Simulation summary

ωB97M-V/SMD//B3LYP-D4 gives the transition state in the aqueous cleavage of the Si-C bond of Si(CH2SiH3)(OH)2-CH2SiH3 (a cluster model of SiC or SiCO) by water (3 further explicit waters, in pure water, direct path with no adduct; at this point: Si-O forms, Si-C breaks and 4 H transfers) a Si-C Wiberg bond order (bond to the leaving group) of 0.17, an intrinsic atomic orbital charge on the central Si of 1.78 e, an intrinsic atomic orbital charge on the leaving C of -1.22 e and a Si-O Wiberg bond order (forming bond) of 0.65.
RPBE on rescaled rev-vdW-DF2 geometries predicts that substitutional As on one Sc site 2.6 Å below the Sc-terminated ScSi(010) surface (axes c < a < b) (remark: the same calculation in rev-vdW-DF2 missed its lab check on pure metals) has a substitution energy (As taken from gaseous AsH3 minus 3/2 H2, Sc returned to solid Sc) of 2.29 eV and a segregation energy (from the like site 4.8 Å deep, negative if this site is favored) of -0.18 eV.
r²SCAN gives the Hf_Al–H_i complex in α-Al2O3 (charge -2, C1 symmetry) a bond length H-Al (at the defect) of 1.637 Å and a net spin moment of 0 μB.
r2SCAN-D4//ωB97X-D3(BJ) gives dissociative electron capture by gaseous SiFBrI to give SiFBr + I⁻ (remark: not checked against measurements) a thermochemical threshold energy at 0 K of -1.36 eV.
HSE gives the N_Ge–P_Ge complex in diamond-cubic Ge (Fd-3m) (in its lowest form at each charge) a change in formation energy at a hydrostatic volume change of -1.5% (charge 0) of -166 meV, a change in formation energy at a hydrostatic volume change of +1.5% (charge 0) of 156 meV, a change in formation energy at -2% biaxial strain in the (001) plane in the most favourable orientation (charge 0) of -320 meV, a change in formation energy at +2% biaxial strain in the (001) plane in the most favourable orientation (charge 0) of 244 meV, a change in formation energy at -1% strain under uniaxial stress along [110] in the most favourable orientation (charge 0) of -150 meV and a change in formation energy at +1% strain under uniaxial stress along [110] in the most favourable orientation (charge 0) of -15 meV.
r2SCAN ΔSCF predicts that the O_i–O_i complex in bixbyite In2O3 (Ia-3) (charge 0, atom: In with 7 O at 2.16 to 2.22 Å, 2.2 Å from the defect) (remark: such values missed their lab check, which had only other elements) has a core-level In 3d binding-energy shift (relative to the same site in the perfect crystal) of -0.03 eV, a core-level In 3d binding-energy shift (relative to the mean over In's sites in the perfect crystal) of -0.02 eV, an initial-state part of the In 3d shift (relative to the same site in the perfect crystal) of -0.09 eV and a final-state (screening) part of the In 3d shift (relative to the same site in the perfect crystal) of 0.06 eV.
LAK on r2SCAN geometries predicts that an O atom (bonded to 1 In and 2 Ga; 2.75 Å from the defect) at interstitial H (charge -1; as a hydroxyl; nearest metals Ga at 2.5 Å, Ga at 2.6 Å, Ga at 2.6 Å, In at 2.9 Å and In at 2.9 Å) in amorphous In-Ga-Zn-O (In:Ga:Zn = 2:3:1) (remark: such values missed their lab check; a learned potential made the glass; it may ionize in a larger cell; metals trap two of the electrons, and in HSE06 such forms are almost never as stable as charge +1) has a quadrupole coupling C_Q of ¹⁷O of 4.74 MHz.
B2GP-PLYP-D3(BJ)//ωB97X-D3(BJ) predicts that the process GaF(OH)2(g) + e⁻ → Ga(OH)2(g) + F⁺(g) + 2e⁻ (remark: not checked against measurements) has a thermochemical threshold energy at 0 K of 22.72 eV.
transition-state theory on rev-vdW-DF2//r2SCAN+rVV10 gives the reaction [C2H3O2]* + Ru(EtCp)2 → EtCp* + [C2H3O2]Ru(EtCp) (Ru(EtCp)2 = bis(ethylcyclopentadienyl)ruthenium) at a full inhibitor layer of acetic acid (bound by AcOH + OH* → C2H3O2* + H2O; 0.7 per nm²) on methylated a-SiO2 slab modeling SiOCH, bearing 2.8 Si-CH3 groups and 1.4 OH groups per nm² (1.45 nm² cell, gas at 10 Pa) (remark: not checked against measurements; a higher saddle may lie on the way; from a constrained structure, not a true saddle; one patch of a glass that a learned potential made; the slab may have a lower form; with estimated vibrations) a log10 of the rate constant of the reaction from the adsorbed state in s⁻¹ (250 °C) of -15.0.
HSE predicts that interstitial N in InGaZnO4 (P2/m) (with its cations ordered, net spin 0 μB at charge +3 and 1 μB at charge +2) (remark: an unsure charge correction; from an extrapolated curve; such barriers missed their lab check, and real ones can be far lower) has a classical capture barrier from the configuration-coordinate curves (electron capture at charge +3) of 0.06 eV.
RPBE ΔSCF on r2SCAN+rVV10 geometries predicts that a C atom (bonded to O, and to 3 Mo of the surface) of intact adsorbed CO on clean Mo(110) (coverage 0.89 per nm²) has a core-level C 1s binding energy (from the Fermi level, calibrated to one measured line) of 284.59 eV.
PBE0-D3(BJ)//ωB97X-D3(BJ) gives the reaction AgCl(CO)(g) → AgCl(g) + CO(g) (remark: not checked against measurements) a bond dissociation energy at 0 K of 1.18 eV.
DD-PBE0 + transition-state theory with r2SCAN prefactors predicts that H interstitial in amorphous In-Ga-Zn-O (In:Ga:Zn = 2:1:3) (mean over samples) (remark: a learned potential made the glass; the activation energy is too high, to judge by measurements) has a log10 of the defect's diffusivity in cm²/s (charge +1, at 100 °C) of -18.9, a log10 of the defect's diffusivity in cm²/s (charge +1, at 200 °C) of -15.2, a log10 of the defect's diffusivity in cm²/s (charge +1, at 300 °C) of -12.7 and a log10 of the defect's diffusivity in cm²/s (charge +1, at 400 °C) of -11.0.
PBE0-D3(BJ) predicts that the gas-phase reaction Si(CH3)3(OCH(CH2N(CH3)2)(CH3)) → CH3N(CH3)CH2CHCH2 + Si(CH3)3(OH) (remark: the same calculation in ωB97M-V missed its lab check on main-group barriers) has an activation enthalpy at 298 K (one step) of 254.7 kJ/mol and an activation entropy at 298 K and 1 bar (one step) of 10 J/(mol K).
r²SCAN gives Mg replacing Al at an edge-type threading dislocation with an a-type Burgers vector in AlN (P6_3mc) (Burgers vector 1/3⟨11-20⟩, line along [0001], glide plane (1-100), core structure: 4 ring, one defect per 10.0 Å of line) a distance from Mg to its nearest atom (at the core, charge -1) of 2.19 Å, a Löwdin charge of Mg (at the core, charge -1) of 1.65 e, a distance of its best site from the core's centre (charge -1) of 0.3 Å and an excess Voronoi volume of its best site in the clean core (charge -1) of 8.5 %.
vdW-DF2 predicts that W(110) with adsorbed COS and no other surface species or termination layer (coverage 0.88 per nm², reacted: split into CO (on W) and S (on W), 1 S-C bond opened) (remark: the same calculation in r2SCAN+rVV10 missed its lab check; other products may be lower) has a reactive adsorption energy from the gas (negative if exothermic) of -3.77 eV.
r2SCAN ΔSCF predicts that an O atom (neighbours Ga at 1.86 Å (which has 5 O), Ga at 1.88 Å (6 O), In at 2.07 Å (4 O); 3.52 Å from the defect) at an O vacancy (charge 0; the missing O was bonded to 1 In and 3 Ga; nearest metals In at 1.5 Å, Ga at 1.6 Å, Ga at 2.7 Å, Ga at 2.7 Å and Ga at 3.1 Å) in indium gallium oxide (amorphous, 1 In per 1 Ga) (remark: not checked against measurements; a learned potential made the glass; includes a lasting rearrangement of the glass) has a core-level O 1s binding-energy shift (relative to its element's mean in the defect-free film) of -0.22 eV.
HSE predicts that N on O's site in amorphous In-Ga oxide (In:Ga = 3:1) (at an O site originally bonded to Ga at 1.85 Å, In at 2.17 Å, In at 2.31 Å, In at 2.32 Å, Fermi level at the conduction band minimum, against ½N2 and ½O2) (remark: a learned potential made the glass; not checked against measurements, and a related check on crystals missed; one site in one model) has a formation energy (charge -1) of 3.83 eV.
r2SCAN+rVV10 gives one aluminum atom on an unsupported 1H-MoS2 monolayer with a pair of sulfur vacancies stacked directly above one another in the two faces (remark: not checked against measurements; assumes that the spin changes freely) a barrier to pass through the sheet from where it lands of 2.50 eV.
r2SCAN+rVV10 gives P21/c Hf0.5Zr0.5O2 with 6.25% of the cations replaced by Gd, charge-balanced by O vacancies at 1.56% site concentration (clamped to the polar phase's (001) plane at -2% biaxial strain, in its own lowest orientation, one quasi-random Hf15Zr15Gd2O63 cell) (remark: not checked against measurements) a mean static permittivity (at fixed strain) of 17.4, a static permittivity normal to the film (at fixed strain, with its long axis along the film's normal and its twofold axis in the film's plane) of 15.3, a mean optical permittivity of 4.69, a lowest principal static permittivity (at fixed strain) of 15.0, a middle principal static permittivity (at fixed strain) of 18.3 and a highest principal static permittivity (at fixed strain) of 19.1.
r2SCAN on r2SCAN+rVV10 geometries gives intact adsorbed MoO2Cl2 on dimer-reconstructed Si0.5Ge0.5(100) bearing OH on Si and H on Ge in all dimers, in an alternating left-right pattern along the row (coverage 0.82 per nm²) (remark: one random arrangement of the alloy; at best metastable, as a reacted form is lower) a shift of the vacuum level by the adsorbate (relative to the adsorbate-free surface) of 0.59 eV.
optB88-vdW//rev-vdW-DF2 predicts that NH3 adspecies on the Si termination of C54 TiSi2(111) (remark: the same calculation in rev-vdW-DF2 missed its lab check) has an adsorption energy (negative if bound) of -0.69 eV.
PBEsol ΔSCF on HSE06 geometries gives an O atom (bonded to 2 Ge at 1.74 to 1.77 Å with an angle of 118°; 4.0 Å into the amorphous GeO2 from the interface) in a stack of GeO2 on Ge(001) (remark: atoms' shifts narrowly missed their lab check; one small model of the interface) a core-level O 1s binding-energy shift (relative to the mean line inside the amorphous GeO2) of -0.13 eV, an initial-state part of the O 1s shift (relative to the mean line inside the amorphous GeO2) of -0.11 eV and a final-state (screening) part of the O 1s shift (relative to the mean line inside the amorphous GeO2) of -0.02 eV.
HSE predicts that Sr3In11 (Immm) (r2SCAN structure, axes a < b < c) has a ballistic conductance per area (across the (111) plane) of 0.372 ×10¹⁵ S/m².